DFT results

At the r²SCAN level, W₂TeSSe₂ (Pm, #6) shows a hole mass (harmonic mean over directions) of 0.893 m_e. At the rev-vdW-DF2 level, 2H-WTe₂ (remark: doubtful) shows a hole mass (harmonic mean over directions) of 0.477 m_e. At the r2SCAN+rVV10 level, Sn₂SiGeS₈ (C2, #5) shows a hole mass (harmonic mean over directions) of 0.976 m_e. At the vdW-DF-C09 level, Y₂Sc₃InN₆ (C2/m, #12) shows a hole mass (harmonic mean over directions) of 0.570 m_e. According to GGA-PBEsol, Zn₃CdTe₃Se (R3m, #160) has a hole mass (harmonic mean over directions) of 0.180 m_e and an energy of mixing from Zn3CdTe4 and Zn3CdSe4 in the P-43m structure of 14.07 meV/atom. According to GGA-PBE, Hf2SnSiO8 (P-1) has a hole mass (harmonic mean over directions) of 2.047 m_e. At the GGA-PBE level, Mg2Zn2SnSiO8 (Imm2) (remark: doubtful) shows a hole mass (harmonic mean over directions) of 2.181 m_e. According to r²SCAN, Ge₃Sb₂SeS₂Te₃ (Cm, #8) (remark: doubtful) has a hole mass (harmonic mean over directions) of 0.201 m_e. At the mBJ level, Sn2GeSiO8 (C2) (remark: doubtful) shows a hole mass (harmonic mean over directions) of 7.779 m_e. At the DFT-LDA level, MnTiI₆ (R3, #146) (remark: doubtful: the gap is so narrow that the bands may be inverted) shows a hole mass (harmonic mean over directions) of 0.998 m_e. At the r²SCAN level, Al₂TaNbO₈ (Cmmm, #65) shows a hole mass (harmonic mean over directions) of 1.633 m_e and an energy of mixing from AlNbO4 and AlTaO4 in the Cmmm structure of 0.223 meV/atom. At the GGA-PBE level, LaSeBr (Pnma, #62) shows a hole mass (harmonic mean over directions) of 0.594 m_e, a shear modulus (Hill average) of 17.04 GPa and a Young's modulus (Hill average) of 44.15 GPa.